With PET-OMAD-S (machine-learned potential), we obtain for Rb$_2$NbCl$_6$ (Fm$\bar{3}$m, No. 225) (remark: without LO-TO splitting) a top optical phonon of 327 cm⁻¹.

With PET-OMAD-S (machine-learned potential), we obtain for Al3NPAs (Imm2) a shear modulus (Hill average) of 47.68 GPa, a Young's modulus (Hill average) of 123.5 GPa, a Poisson's ratio (Hill average) of 0.295, a Vickers hardness (empirical estimate) of 7.200 GPa, a longitudinal speed of sound in a polycrystal of 7.096 km/s and a transverse speed of sound in a polycrystal of 3.828 km/s.

Calculations on Ge$_5$As$_3$ (Pm$\bar{3}$m, No. 221) with PET-OMAD-S (machine-learned potential) yield a bulk modulus of 78 GPa.

With HSE06@PBE, we obtain for Ga2Al2P3As (Amm2) (+3.6% shear strain between [001] and [010]) a calculated smallest direct gap of 2.060 eV.